Q: What does r2SCAN give for Bi$_{7}$O$_{5}$F$_{11}$ (C2) (calculated at 300 K)?
A: The frequency at which the normalised accumulated lattice thermal conductivity for 100 nm crystallites reaches 50% is 34 cm-1 and the frequency at which the normalised accumulated lattice thermal conductivity for 100 nm crystallites reaches 90% is 233 cm-1.